Pd6LaTe2 (space group I4mm), (100) face, 6.2 Å thick; DFT-r2SCAN; E_vac − EF 4.19 eV
IrCoPtAl (space group P4mm); DFT-r2SCAN; D(E) averaged from about 0.4 eV below to about 0.4 eV above EF 0.570 states/eV per atom; spin polarization near EF -45.56 %; max. atomic spin moment ms 2.183 μ_B
PtV2Te6, As substituting for Te (next to 1 Pt and 2 V) in a sheet, 1 in 18; DFT-HSE06 (remark: doubtful); total spin moment ms of the cell 9.017 μ_B
GaHf3N (space group Cmcm), (110) face, 9.5 Å thick; HISS; calculated band gap 0.00 eV
Bi2Si2O7 (space group C2/m), In substituting for Si, 1 in 6; SCAN (remark: doubtful: it includes the strain energy of another functional's geometry); ΔE_sub 6.31 eV
CrYLaN4 (space group P2_1/m), (110) face, 7.6 Å thick; OFR2; VBM depth below vacuum 3.77 eV
Ag3Au12Pd (space group P4/mmm), neutral Au-site vacancy (VAu) (site 5 of 5), 32-site supercell; DFT-PBEsol; D(E) averaged from about 0.4 eV below to about 0.4 eV above EF 0.312 states/eV per atom
BiSb5Te9 (space group P3m1), Sn-on-Bi substitution (SnBi), on 1 of 4 sublattice sites; PET-OMAD-S+D3(BJ) (machine-learned potential); ΔE_sub -0.11 eV
Pb4O2SBr2 (space group C2/m), (010) surface, 6.1 Å film; DFT-PBEsol; surface energy per unit area 0.47 J/m^2
ScAuAl (space group P-62c), Ag substituting for Au (next to 6 Al and 3 Sc), 1 in 12; vdW-DF3-opt2 (remark: doubtful: the cells may differ in a second way, such as a distortion that only some of them made, so their differences needn't come from the stated change); D(E) averaged from about 0.4 eV below to about 0.4 eV above EF 0.375 states/eV per atom
SnTiZr (space group P-62m); PET-MAD-S 1.6 (machine-learned potential); formation energy from the elements -0.49 eV/atom
Pt6IrFe (space group I4/mmm), (100) face, 5.8 Å thick; DFT-r2SCAN; magnetic moment per atom 0.59 μB per atom
Al2CuSe4 (space group I-42m), (101) face, 19.1 Å thick; DFT-PBEsol; D(E) averaged from about 0.2 eV below to about 0.2 eV above EF 0.613 states/eV per atom
Pt5Ba8 (space group Amm2), neutral Ba-site vacancy (VBa) (9-fold site), supercell size: 26 atoms, chemical potential limit: Pt-rich; DFT-r2SCAN; formation energy E_f 0.26 eV
TlHfS2F (space group P21/m), (010) surface, 7.3 Å film; DFT-HSE06; average nearest-neighbor distance ⟨dNN⟩ 2.296 angstrom; z_max − z_min of the slab's atomic positions 7.660 angstrom; minimum interatomic distance 1.907 angstrom
Ni2Nb (space group I4/mmm); DFT-HSE06; calculated band gap 0.00 eV
RhMnTe (space group F-43m), (110) face, 8.6 Å thick; WC (remark: doubtful: it includes the strain energy of another functional's geometry); surface energy per unit area 1.13 J/m^2
BiGa5Sr5 (space group P-6m2); DFT-PBEsol; D(E) averaged from about 0.4 eV below to about 0.4 eV above EF 0.322 states/eV per atom
AlGaZn2Ca, (100)-oriented film, ~10 Å thick ({100} of the parent tetragonal lattice), outermost Al replaced by Sn; DFT-r2SCAN; D(E) averaged from about 0.2 eV below to about 0.2 eV above EF 0.363 states/eV per atom
Pt7Sc3Si4 (space group P-1); r2SCAN+D3(BJ)-ATM; D(E) averaged from about 0.4 eV below to about 0.4 eV above EF 0.412 states/eV per atom
GaHgZnAgS2Se2 (space group Cm); DFT-r2SCAN; elastic-constant Debye temperature TD 208.2 K
BiAsSe3 (space group R3m), sheet, 2 layers; mBEEF (remark: doubtful); electron affinity χ 5.19 eV
MgGa2Te4 (space group I-42m), (101) surface, 21.4 Å film; DFT-r2SCAN; surface energy per unit area 0.32 J/m^2
Sc2AsSe (space group R-3m), (11-20) face, 9.5 Å thick; DFT (LDA); E_vac − EF 3.71 eV